Calculated properties

formula & space group & system & theory & result & observed \\
\hline
NbVBr₆ & Fm3̄m & - & SCAN & average DOS within approximately ±0.2 eV of the Fermi level 0.551 states/eV per atom; degree of spin polarisation around E_F -99.88 %; maximum local spin moment 2.492 μ_B & - \\
MgHgSe₂ & Cm & - & r2SCAN meta-GGA & relative energy E_rel (reference: Cm ordering) 1.481 meV/atom & - \\
AgAlS2 & P3m1 & +3% shear strain between [1-100] and [0001] & HSE06 hybrid DFT & calculated electronic band gap 2.84 eV & unstrained AgAlS2 (chalcopyrite, I-42d): band gap = 3.13 eV \\
InAl₂C & P6₃/mmc & - & DFT (PBEsol) & C33 231.3 GPa; C44 26.87 GPa; Poisson's ratio ν_H in the Hill approximation 0.264; polycrystalline P-wave velocity 6.048 km/s; speed of sound (shear waves, polycrystal) 3.426 km/s; Debye temperature from elastic constants 463.1 K & - \\